r2SCAN+rVV10 gives the reaction MoCl5 → MoCl4* + Cl* at a full inhibitor layer of (3-aminopropyl)triethoxysilane (bound by APTES → SiC7H18NO2* + C2H5O*; 1.3 per nm²), less one molecule per cell, on clean W(110) surface (1.48 nm² surface unit cell) a reacting Mo-Cl distance at the transition state of 2.90 Å, a reacting Mo-W distance at the transition state of 2.71 Å and a reacting Cl-W distance at the transition state of 2.47 Å.